YSc4Pd5 (space group P4/mmm), (101) surface, 13.0 Å film by r²SCAN -> work function Φ 3.62 eV
Rh₂Pd (space group I4/mmm), (100) facet, 4.0 Å slab by r²SCAN -> work function Φ 4.48 eV